Calculated properties

r²SCAN+D3(BJ) run on monoclinic MoTa4Se10 [Cm], Nb-for-Ta substitution (site 3 of 4), 1 out of 12 finished: substitution energy E_sub = -0.18 eV
optB88-vdW run on hexagonal SiO2 [P6_322], Pt-for-Si substitution, 1 out of 12 (remark: doubtful: it includes the strain energy of another functional's geometry) finished: substitution energy E_sub = 11.12 eV